DFT results

AuInCo4Se8 in F-43m
functional: MACE-MPA-0 (machine-learned potential)
minimum optical phonon frequency ω_min at the Γ point (imaginary modes negative): 48.04 1/cm